Relaxed structures from a DFT study of interstitial O near the interface of amorphous HfO2 on monolayer MoS2

They can include metastable forms and reference structures, such as a clean host or a free molecule. Learned potentials proposed many of the starting structures, and made any amorphous part.

A periodic cell (H8Hf46Mo16O97S32, charge -2), relaxed in r2SCAN+rVV10:
199
Lattice="12.6898 0 0 0 10.9897 0 0 0 19.6023" pbc="T T T"
S 1.305 1.425 1.544
S 7.629 1.427 1.53
S 6.043 4.173 1.537
S 9.241 4.156 1.534
S 12.415 4.159 1.541
S 1.313 6.913 1.533
S 7.628 6.923 1.514
S 10.828 6.906 1.496
S 2.902 9.681 1.542
S 9.233 9.702 1.534
S 12.426 9.676 1.501
S 4.459 1.43 1.556
S 10.824 1.436 1.555
S 2.881 4.17 1.569
S 4.45 6.938 1.571
S 6.045 9.688 1.578
Mo 10.836 8.745 3.046
Mo 2.878 0.514 3.117
Mo 6.052 0.52 3.116
Mo 9.222 0.523 3.094
Mo 12.407 0.497 3.091
Mo 1.298 3.249 3.12
Mo 4.471 3.258 3.115
Mo 7.641 3.263 3.082
Mo 10.825 3.266 3.112
Mo 2.886 6.003 3.119
Mo 6.056 6.011 3.091
Mo 9.227 6.008 3.058
Mo 12.408 6.002 3.082
Mo 1.307 8.749 3.078
Mo 4.471 8.76 3.124
Mo 7.641 8.752 3.079
S 6.07 4.186 4.648
S 9.223 4.195 4.642
S 7.655 6.926 4.63
S 10.801 6.921 4.602
S 9.248 9.642 4.597
S 12.409 9.639 4.617
S 1.271 1.406 4.658
S 4.466 1.428 4.68
S 7.639 1.443 4.66
S 10.805 1.418 4.66
S 2.893 4.169 4.682
S 12.405 4.191 4.668
S 1.295 6.924 4.657
S 4.482 6.921 4.676
S 2.872 9.664 4.665
S 6.074 9.668 4.675
H 8.815 10.157 6.75
O 2.409 1.88 7.1
H 9.013 3.374 7.068
H 11.039 7.335 7.188
O 11.986 7.456 7.333
O 11.88 10.626 7.307
H 6.279 5.509 7.37
O 9.083 10.831 7.381
O 12.117 2.492 7.457
O 6.687 6.383 7.488
Hf 10.722 1.159 7.58
O 1.68 4.631 7.614
O 4.363 9.671 7.568
O 5.338 3.869 7.669
O 8.929 2.796 7.845
O 3.663 6.56 7.774
O 1.854 9.681 7.83
Hf 3.107 0.353 8.14
O 10.975 4.976 8.103
O 5.135 1.09 8.193
Hf 1.144 2.739 8.398
Hf 3.658 4.675 8.366
Hf 0.102 5.729 8.429
Hf 12.615 9.171 8.402
O 7.44 9.055 8.499
Hf 6.612 2.637 8.587
Hf 3.248 8.244 8.655
O 1.261 7.422 8.905
Hf 5.79 10.231 8.943
Hf 7.167 7.098 9.23
O 7.371 0.76 9.281
O 9.127 6.52 9.293
O 1.325 0.95 9.37
O 7.546 4.483 9.427
Hf 9.627 4.481 9.445
O 10.623 8.92 9.386
Hf 8.976 10.116 9.443
O 10.403 0.721 9.464
O 3.057 2.957 9.5
O 5.245 8.007 9.602
O 0.509 4.214 9.802
O 3.677 10.436 9.91
O 12.071 6.523 10.223
O 3.993 5.144 10.292
O 0.454 9.543 10.325
O 5.904 2.848 10.413
O 11.025 3.19 10.469
O 2.96 7.868 10.708
O 8.427 8.556 10.831
Hf 10.179 7.383 10.873
O 6.099 10.324 10.934
O 8.458 2.699 11.004
O 6.592 6.268 11.102
Hf 0.909 7.657 11.131
Hf 1.012 0.328 11.228
O 8.769 0.018 11.34
Hf 10.182 1.627 11.315
O 10.193 5.35 11.284
Hf 4.573 6.807 11.31
Hf 6.901 1.16 11.435
Hf 3.717 3.094 11.411
Hf 7.032 4.277 11.532
Hf 12.173 4.667 11.519
O 4.668 1.355 11.752
O 1.261 5.691 11.897
Hf 4.227 10.316 11.945
O 1.925 2.043 12.039
O 11.959 0.718 12.128
O 11.642 8.151 12.082
O 2.191 10.207 12.35
O 5.189 4.262 12.444
O 5.154 8.528 12.488
Hf 8.183 9.35 12.721
O 9.23 7.425 12.985
O 1.524 7.927 13.012
O 6.925 2.422 13.098
O 8.277 4.708 13.109
O 12.39 3.548 13.197
O 3.786 6.471 13.214
O 7.046 10.91 13.228
O 9.838 1.754 13.318
O 2.876 3.923 13.459
O 9.914 9.854 13.476
O 12.144 6.178 13.733
O 4.313 10.965 13.801
Hf 1.763 6.065 13.886
Hf 1.372 2.581 14.005
Hf 11.034 7.953 14
Hf 11.173 0.351 14.119
Hf 8.515 3.006 14.338
O 6.051 5.984 14.308
Hf 5.059 7.761 14.347
Hf 1.664 9.44 14.337
Hf 4.652 4.485 14.441
Hf 8.075 6.318 14.434
O 7.193 8.357 14.434
O 12.281 9.587 14.451
O 1.658 0.505 14.578
Hf 5.868 0.804 14.564
O 3.502 8.87 15.007
O 4.843 2.517 15.12
O 0.952 4.519 15.208
Hf 11.581 4.801 15.193
O 10.012 6.209 15.166
O 12.451 1.768 15.277
O 1.292 7.494 15.344
O 10.216 3.289 15.474
O 3.354 5.701 15.51
O 7.559 1.772 15.641
O 7.843 4.535 15.566
O 10.189 0.513 15.799
O 9.955 8.732 15.892
O 5.77 10.269 15.881
O 2.315 2.57 16.002
O 5.276 7.742 16.419
O 12.002 6.448 16.535
O 7.888 6.934 16.527
Hf 1.31 0.703 16.634
O 5.312 4.497 16.638
O 1.648 9.66 16.629
Hf 7.108 8.875 16.672
Hf 3.919 9.466 16.896
Hf 11.268 2.082 16.993
Hf 4.252 2.444 17.076
O 11.904 4.045 17.148
Hf 10.199 7.112 17.119
Hf 1.286 3.961 17.191
Hf 0.855 7.7 17.219
O 3.355 0.514 17.266
O 8.111 10.514 17.3
O 12.105 0.128 17.37
Hf 7.207 5.069 17.364
Hf 3.82 5.963 17.433
Hf 10.296 10.182 17.355
Hf 7.759 1.551 17.585
O 1.666 5.88 17.829
O 3.055 7.889 17.846
O 0.632 2.193 17.947
O 11.653 8.483 17.915
O 5.795 1.576 17.957
O 3.263 3.946 18.048
O 9.797 1.32 18.19
O 7.807 3.446 18.23
O 9.224 5.635 18.238
O 9.019 8.481 18.306
O 5.686 9.275 18.27
H 9.605 4.825 18.596
O 5.678 6.107 18.567
H 5.899 10.112 18.706
H 5.813 7.006 18.898
H 8.912 8.29 19.242

A periodic cell (H8Hf46Mo16O97S32), relaxed in r2SCAN+rVV10:
199
Lattice="12.6898 0 0 0 10.9897 0 0 0 19.6023" pbc="T T T"
S 1.377 1.427 1.517
S 4.524 1.433 1.524
S 7.696 1.427 1.485
S 10.899 1.434 1.512
S 6.109 4.166 1.503
S 9.314 4.153 1.498
S 12.492 4.158 1.507
S 1.387 6.915 1.505
S 4.513 6.937 1.538
S 7.701 6.918 1.476
S 10.899 6.9 1.461
S 2.969 9.683 1.509
S 6.115 9.682 1.524
S 9.307 9.695 1.489
S 12.503 9.673 1.466
S 2.951 4.171 1.555
Mo 9.29 0.52 3.044
Mo 7.712 3.259 3.043
Mo 6.128 6.008 3.049
Mo 9.297 6.004 3.024
Mo 12.481 6.001 3.047
Mo 1.38 8.748 3.049
Mo 7.71 8.749 3.037
Mo 10.909 8.743 3.005
Mo 2.949 0.512 3.086
Mo 6.122 0.517 3.072
Mo 12.475 0.494 3.055
Mo 1.367 3.249 3.096
Mo 4.545 3.257 3.09
Mo 10.896 3.262 3.073
Mo 2.957 6.008 3.095
Mo 4.543 8.762 3.082
S 9.317 9.64 4.547
S 1.337 1.4 4.621
S 4.541 1.422 4.645
S 7.71 1.437 4.615
S 10.864 1.41 4.615
S 6.147 4.186 4.615
S 9.294 4.188 4.605
S 12.467 4.192 4.63
S 1.363 6.925 4.628
S 4.567 6.926 4.626
S 7.723 6.924 4.593
S 10.873 6.921 4.567
S 12.477 9.637 4.58
S 2.948 9.662 4.637
S 6.146 9.668 4.632
S 2.969 4.174 4.663
H 9.011 10.092 6.669
H 11.233 7.375 6.974
O 2.438 1.88 7.13
H 9.022 3.363 7.111
O 12.066 2.54 7.266
O 3.532 6.685 7.309
O 11.897 10.627 7.272
O 9.139 10.775 7.338
H 6.314 5.387 7.41
O 12.11 7.458 7.369
Hf 10.725 1.167 7.527
O 1.528 4.741 7.548
O 6.625 6.3 7.543
O 5.307 3.867 7.725
O 4.279 9.71 7.835
O 8.964 2.79 7.895
O 1.887 9.69 7.981
Hf 3.577 4.833 8.069
O 5.129 1.039 8.239
Hf 1.074 2.794 8.217
Hf 3.064 0.407 8.296
O 11.042 4.92 8.311
Hf 12.635 9.237 8.414
Hf 0.085 5.795 8.546
O 7.55 8.947 8.47
Hf 6.516 2.559 8.629
Hf 3.245 8.079 8.629
Hf 5.95 10.154 8.836
O 1.259 7.464 9.066
O 7.469 0.652 9.232
O 1.027 1.115 9.28
Hf 7.178 6.999 9.261
O 10.453 0.72 9.429
O 2.97 3.27 9.366
O 9.119 6.421 9.362
O 10.677 8.842 9.397
Hf 9.074 10.059 9.391
O 7.466 4.415 9.479
Hf 9.59 4.38 9.546
O 5.278 8.027 9.559
O 3.484 5.871 9.788
O 0.678 4.221 9.991
O 3.131 0.155 10.306
O 12.112 6.511 10.401
O 0.42 9.651 10.359
O 5.958 2.537 10.515
O 11.124 3.213 10.566
O 3.022 8.285 10.816
O 8.423 8.537 10.836
O 5.755 10.55 10.761
Hf 10.173 7.351 10.917
O 8.568 2.693 10.97
O 6.519 6.208 11.115
Hf 1.117 0.455 11.163
Hf 2.482 3.978 11.163
Hf 0.864 7.853 11.19
Hf 10.305 1.578 11.306
Hf 4.552 6.861 11.282
O 8.867 10.942 11.303
Hf 7.076 1.021 11.402
O 10.155 5.328 11.367
Hf 6.974 4.129 11.504
O 4.461 4.657 11.489
Hf 12.082 4.713 11.674
Hf 4 10.132 11.829
O 1.399 5.602 11.924
O 1.705 2.294 12.029
O 11.62 8.227 12.112
O 12.014 0.736 12.173
O 5.223 8.546 12.426
O 2.052 10.266 12.502
O 5.19 4.072 12.599
Hf 8.252 9.283 12.757
O 4.521 0.577 13.042
O 6.946 2.356 13.021
O 9.261 7.386 12.992
O 8.195 4.67 13.076
O 1.493 7.905 13.055
O 3.782 6.536 13.232
O 7.093 10.831 13.156
O 9.819 1.719 13.287
O 12.299 3.587 13.348
O 9.947 9.837 13.51
O 2.76 4.066 13.58
O 12.137 6.144 13.643
Hf 1.782 6.084 13.989
Hf 11.176 0.368 14.131
Hf 1.34 2.624 14.127
Hf 11.035 7.952 14.053
Hf 8.529 3.003 14.314
Hf 5.061 7.81 14.314
Hf 5.881 0.894 14.421
O 5.996 5.984 14.351
Hf 8.038 6.281 14.419
O 7.2 8.325 14.397
Hf 1.595 9.468 14.388
O 12.244 9.598 14.536
Hf 4.581 4.516 14.585
O 1.715 0.562 14.662
O 3.55 9.104 14.83
O 4.795 2.511 15.165
Hf 11.55 4.791 15.191
O 9.981 6.182 15.155
O 12.447 1.776 15.333
O 0.916 4.561 15.304
O 1.342 7.534 15.386
O 10.188 3.272 15.475
O 7.81 4.524 15.548
O 7.51 1.785 15.561
O 3.315 5.768 15.58
O 5.713 10.304 15.644
O 10.178 0.544 15.803
O 9.926 8.726 15.876
O 2.278 2.622 16.089
O 11.98 6.544 16.431
O 5.228 7.831 16.367
O 7.848 6.95 16.498
Hf 7.071 8.913 16.596
O 1.635 9.684 16.638
Hf 1.28 0.732 16.701
O 5.26 4.51 16.665
Hf 3.884 9.504 16.843
Hf 11.229 2.095 17.033
Hf 4.229 2.445 17.129
Hf 10.161 7.126 17.113
O 11.832 4.092 17.171
O 8.075 10.54 17.179
O 3.334 0.535 17.297
Hf 1.224 3.997 17.284
Hf 0.813 7.735 17.255
O 12.073 0.134 17.397
Hf 7.197 5.088 17.353
Hf 10.257 10.197 17.351
Hf 7.739 1.564 17.528
Hf 3.771 5.984 17.515
O 3.045 7.921 17.819
O 1.599 5.927 17.896
O 11.605 8.483 17.93
O 5.794 1.556 17.954
O 0.556 2.222 17.998
O 3.225 3.981 18.092
O 5.636 9.477 18.139
O 9.748 1.292 18.19
O 7.8 3.448 18.175
O 9.173 5.66 18.227
O 8.956 8.521 18.258
O 5.674 6.14 18.525
H 5.817 10.36 18.5
H 9.558 4.873 18.633
H 5.84 6.966 18.995
H 8.834 8.358 19.199

A periodic cell (H8Hf46Mo16O97S32, charge +1, net moment 1 μB), relaxed in HSE06+D3(BJ):
199
Lattice="12.6898 0 0 0 10.9897 0 0 0 19.6023" pbc="T T T"
S 1.244 1.331 1.54
S 4.403 1.337 1.541
S 7.58 1.337 1.526
S 5.991 4.079 1.531
S 9.189 4.076 1.54
S 12.357 4.074 1.536
S 1.251 6.827 1.526
S 7.582 6.834 1.525
S 10.769 6.822 1.513
S 2.84 9.59 1.533
S 12.364 9.586 1.51
S 10.769 1.346 1.559
S 2.821 4.073 1.559
S 4.393 6.843 1.558
S 5.991 9.584 1.555
S 9.172 9.599 1.552
Mo 10.78 8.657 3.041
Mo 2.823 0.421 3.084
Mo 5.996 0.424 3.077
Mo 9.163 0.432 3.074
Mo 12.353 0.407 3.074
Mo 1.24 3.158 3.09
Mo 4.416 3.165 3.081
Mo 7.586 3.172 3.059
Mo 10.771 3.18 3.089
Mo 2.826 5.911 3.08
Mo 6 5.916 3.064
Mo 9.172 5.92 3.055
Mo 12.355 5.915 3.059
Mo 1.251 8.66 3.056
Mo 4.412 8.67 3.087
Mo 7.577 8.658 3.067
S 1.226 1.316 4.609
S 4.413 1.335 4.619
S 7.575 1.349 4.61
S 10.749 1.331 4.611
S 2.838 4.082 4.624
S 6.009 4.09 4.6
S 9.166 4.098 4.604
S 12.354 4.106 4.613
S 1.247 6.833 4.604
S 4.42 6.828 4.611
S 7.588 6.831 4.596
S 10.758 6.833 4.581
S 2.82 9.574 4.616
S 6.004 9.58 4.623
S 9.181 9.554 4.564
S 12.36 9.553 4.579
H 9.004 10.109 6.665
H 11.37 7.405 6.89
O 2.418 1.921 7.113
H 9.022 3.375 7.052
O 12.061 2.559 7.261
O 11.926 10.653 7.268
O 9.164 10.778 7.336
H 6.329 5.468 7.402
O 12.205 7.505 7.357
Hf 10.739 1.174 7.488
O 6.708 6.348 7.543
O 1.627 4.757 7.632
O 3.643 6.647 7.673
O 5.373 3.911 7.773
O 4.324 9.824 7.846
O 8.978 2.829 7.851
O 1.923 9.783 7.99
Hf 1.061 2.816 8.214
Hf 3.109 0.526 8.316
O 5.189 1.129 8.258
Hf 3.658 4.761 8.27
O 11.13 4.979 8.266
Hf 12.676 9.287 8.414
Hf 0.164 5.85 8.543
O 7.566 9.016 8.49
Hf 6.631 2.615 8.621
Hf 3.27 8.256 8.662
Hf 5.993 10.257 8.852
O 1.319 7.511 9.083
O 7.517 0.708 9.24
Hf 7.233 7.072 9.24
O 1.059 1.145 9.296
O 9.167 6.476 9.334
O 10.469 0.761 9.405
O 2.96 3.154 9.409
O 10.721 8.882 9.401
Hf 9.12 10.094 9.39
O 7.588 4.431 9.481
Hf 9.688 4.44 9.489
O 5.313 8.079 9.593
O 0.711 4.236 10.016
O 3.719 5.453 10.22
O 3.173 0.162 10.321
O 12.155 6.536 10.389
O 0.466 9.671 10.366
O 6.063 2.631 10.507
O 11.154 3.254 10.555
O 3.077 8.248 10.778
O 8.464 8.566 10.843
O 5.803 10.622 10.783
Hf 10.213 7.391 10.903
O 8.625 2.705 10.988
O 6.538 6.188 11.063
Hf 1.166 0.473 11.172
Hf 2.478 3.988 11.184
Hf 0.88 7.875 11.201
Hf 10.362 1.602 11.292
O 10.181 5.368 11.327
Hf 4.64 6.949 11.302
O 8.909 10.972 11.3
Hf 7.143 1.081 11.422
Hf 7.141 4.175 11.5
Hf 12.104 4.747 11.688
O 1.397 5.614 11.945
Hf 4.057 10.189 11.864
O 4.423 3.222 12.044
O 1.712 2.286 12.078
O 11.656 8.238 12.104
O 12.045 0.75 12.159
O 5.13 4.312 12.38
O 5.269 8.593 12.459
O 2.108 10.268 12.499
Hf 8.287 9.318 12.765
O 6.96 2.445 13.01
O 9.291 7.424 12.998
O 1.54 7.927 13.049
O 4.565 0.58 13.094
O 8.296 4.707 13.094
O 3.817 6.554 13.174
O 7.163 10.899 13.17
O 9.859 1.75 13.274
O 12.329 3.626 13.354
O 9.982 9.861 13.506
O 2.8 4.104 13.587
O 12.168 6.178 13.662
Hf 1.808 6.117 13.988
Hf 11.213 0.395 14.119
Hf 1.361 2.642 14.138
Hf 11.066 7.987 14.051
O 6.046 5.979 14.234
Hf 8.587 3.034 14.326
Hf 5.084 7.809 14.331
Hf 5.939 0.92 14.447
Hf 8.095 6.32 14.442
O 7.221 8.344 14.401
Hf 1.63 9.488 14.39
O 12.284 9.629 14.502
Hf 4.636 4.557 14.585
O 1.736 0.576 14.662
O 3.586 9.106 14.832
O 4.84 2.552 15.15
Hf 11.598 4.825 15.209
O 10.034 6.226 15.168
O 12.482 1.804 15.325
O 0.967 4.586 15.306
O 1.347 7.562 15.38
O 10.232 3.309 15.477
O 7.843 4.565 15.546
O 3.398 5.846 15.538
O 7.557 1.819 15.558
O 5.744 10.325 15.647
O 10.224 0.572 15.791
O 10.009 8.741 15.872
O 2.313 2.635 16.082
O 5.266 7.844 16.369
O 12.027 6.529 16.488
O 7.881 6.984 16.502
O 5.299 4.573 16.616
Hf 7.091 8.944 16.611
O 1.679 9.703 16.632
Hf 1.321 0.75 16.699
Hf 3.916 9.526 16.843
Hf 11.276 2.111 17.031
Hf 4.262 2.458 17.115
Hf 10.222 7.159 17.136
O 11.887 4.091 17.169
O 8.116 10.561 17.153
O 3.371 0.557 17.286
Hf 1.269 4.01 17.287
Hf 0.859 7.748 17.262
Hf 10.303 10.225 17.333
O 12.114 0.16 17.386
Hf 7.249 5.113 17.364
Hf 7.782 1.583 17.528
Hf 3.817 6.016 17.507
O 3.08 7.944 17.813
O 5.832 1.579 17.927
O 1.669 5.94 17.88
O 11.665 8.505 17.93
O 0.609 2.233 17.993
O 3.282 4.004 18.06
O 5.663 9.523 18.133
O 9.786 1.305 18.174
O 7.833 3.464 18.163
O 9.208 5.683 18.226
O 9.028 8.566 18.258
O 5.702 6.107 18.537
H 5.828 10.413 18.47
H 9.586 4.915 18.66
H 5.876 6.817 19.157
H 8.931 8.513 19.21

A periodic cell (H8Hf46Mo16O97S32), relaxed in HSE06+D3(BJ):
199
Lattice="12.6898 0 0 0 10.9897 0 0 0 19.6023" pbc="T T T"
S 1.329 1.368 1.549
S 7.655 1.371 1.527
S 6.069 4.111 1.539
S 9.267 4.104 1.537
S 12.442 4.106 1.541
S 10.852 6.85 1.509
S 1.335 6.859 1.535
S 7.657 6.863 1.523
S 2.922 9.625 1.542
S 9.259 9.631 1.535
S 12.452 9.62 1.51
S 4.482 1.373 1.551
S 10.853 1.378 1.554
S 2.905 4.109 1.57
S 4.473 6.878 1.571
S 6.069 9.619 1.553
Mo 9.252 5.951 3.05
Mo 10.863 8.688 3.034
Mo 12.435 0.442 3.077
Mo 2.905 0.456 3.094
Mo 6.077 0.457 3.082
Mo 9.246 0.464 3.067
Mo 1.323 3.193 3.1
Mo 4.497 3.199 3.093
Mo 7.667 3.203 3.062
Mo 10.851 3.211 3.087
Mo 2.907 5.946 3.094
Mo 6.081 5.949 3.073
Mo 12.435 5.946 3.064
Mo 1.333 8.692 3.062
Mo 4.495 8.704 3.095
Mo 7.661 8.692 3.06
S 1.306 1.352 4.623
S 4.496 1.368 4.63
S 7.661 1.379 4.609
S 10.827 1.364 4.61
S 2.917 4.116 4.638
S 6.094 4.122 4.61
S 9.249 4.132 4.603
S 12.43 4.135 4.62
S 1.322 6.867 4.615
S 4.505 6.863 4.623
S 7.674 6.867 4.596
S 10.833 6.866 4.575
S 2.901 9.606 4.624
S 6.093 9.612 4.625
S 9.267 9.586 4.553
S 12.437 9.586 4.581
H 9.069 10.121 6.651
H 11.298 7.449 6.954
H 9.034 3.429 7.127
O 2.467 2.023 7.21
O 12.077 2.584 7.327
O 11.919 10.666 7.264
O 9.172 10.794 7.328
H 6.294 5.47 7.426
O 12.165 7.527 7.36
Hf 10.75 1.198 7.526
O 6.72 6.332 7.544
O 1.594 4.772 7.611
O 3.628 6.645 7.613
O 5.316 3.913 7.768
O 4.307 9.793 7.811
O 8.952 2.841 7.891
O 1.912 9.774 7.961
O 5.168 1.105 8.211
Hf 3.091 0.508 8.288
Hf 1.051 2.861 8.339
Hf 3.59 4.765 8.273
O 11.021 5.012 8.348
Hf 12.672 9.296 8.418
O 7.566 8.996 8.468
Hf 6.576 2.625 8.62
Hf 0.105 5.833 8.565
Hf 3.267 8.222 8.653
Hf 5.986 10.241 8.798
O 1.301 7.52 9.073
O 7.5 0.703 9.204
O 1.043 1.127 9.306
Hf 7.192 7.075 9.259
O 10.48 0.731 9.418
O 9.098 6.439 9.433
O 10.714 8.856 9.398
Hf 9.117 10.07 9.38
O 7.471 4.41 9.543
O 2.977 3.235 9.57
Hf 9.605 4.415 9.601
O 5.286 8.078 9.583
O 0.6 4.274 9.91
O 3.68 5.595 10.151
O 3.156 0.166 10.283
O 12.19 6.556 10.436
O 0.464 9.702 10.372
O 5.945 2.566 10.485
O 11.122 3.211 10.57
O 5.797 10.584 10.72
O 3.067 8.288 10.791
O 8.455 8.563 10.838
Hf 10.215 7.362 10.93
O 8.567 2.666 10.99
O 6.499 6.246 11.085
Hf 1.178 0.524 11.196
Hf 0.888 7.922 11.19
Hf 10.321 1.582 11.302
O 8.901 10.951 11.268
Hf 7.12 1.083 11.352
Hf 2.908 4.03 11.434
O 10.262 5.351 11.373
Hf 4.614 6.953 11.354
Hf 6.825 4.185 11.528
Hf 12.198 4.692 11.624
Hf 4.049 10.2 11.802
O 1.508 5.498 11.959
O 1.794 2.318 12.093
O 11.654 8.264 12.118
O 12.055 0.776 12.189
O 4.862 4.359 12.248
O 5.239 8.634 12.482
O 2.114 10.278 12.509
Hf 8.278 9.338 12.745
O 4.554 0.704 12.918
O 6.842 2.48 12.991
O 8.177 4.703 13.01
O 9.303 7.417 12.963
O 1.516 7.919 13.054
O 7.161 10.942 13.08
O 3.779 6.604 13.235
O 9.819 1.719 13.277
O 12.323 3.611 13.355
O 9.973 9.856 13.504
O 2.766 4.074 13.661
O 12.21 6.184 13.673
Hf 1.779 6.108 14.01
Hf 11.066 7.976 14.038
Hf 11.196 0.385 14.124
Hf 1.329 2.619 14.143
O 6.03 6.049 14.227
Hf 5.885 1.041 14.302
Hf 8.545 3.044 14.259
Hf 8.079 6.302 14.367
Hf 5.093 7.883 14.369
O 7.276 8.323 14.389
Hf 1.617 9.474 14.399
Hf 4.617 4.588 14.454
O 12.264 9.617 14.536
O 1.698 0.541 14.7
O 3.537 9.082 14.94
O 4.777 2.624 15.096
O 10.02 6.213 15.124
Hf 11.573 4.801 15.167
O 5.983 10.11 15.222
O 12.434 1.785 15.331
O 0.932 4.562 15.322
O 10.184 3.301 15.429
O 1.322 7.557 15.405
O 7.508 1.827 15.499
O 7.823 4.555 15.484
O 3.368 5.813 15.545
O 10.179 0.558 15.788
O 9.934 8.73 15.881
O 5.023 10.961 15.884
O 2.245 2.583 16.101
O 5.281 7.896 16.407
O 11.986 6.517 16.472
O 7.884 6.923 16.476
O 5.296 4.58 16.594
Hf 7.148 8.847 16.645
Hf 1.253 0.73 16.746
O 1.615 9.674 16.708
Hf 11.206 2.104 17.016
Hf 3.78 9.513 16.964
Hf 4.217 2.417 17.07
O 11.822 4.081 17.14
Hf 10.179 7.128 17.111
O 8.055 10.562 17.121
Hf 1.21 3.977 17.286
Hf 7.21 5.08 17.311
Hf 0.804 7.702 17.278
Hf 10.239 10.218 17.331
O 12.043 0.142 17.405
O 3.219 0.573 17.483
Hf 7.733 1.584 17.473
Hf 3.792 5.94 17.493
O 1.608 5.888 17.89
O 3.037 7.866 17.875
O 11.584 8.469 17.946
O 5.81 1.659 17.97
O 0.507 2.226 18.011
O 3.254 3.957 18.032
O 7.883 3.459 18.097
O 5.658 9.594 18.071
O 9.724 1.28 18.168
O 8.899 8.537 18.228
O 9.174 5.697 18.253
H 5.825 10.49 18.392
O 5.686 6.073 18.529
H 9.542 4.906 18.652
H 5.838 6.756 19.184
H 8.773 8.427 19.172
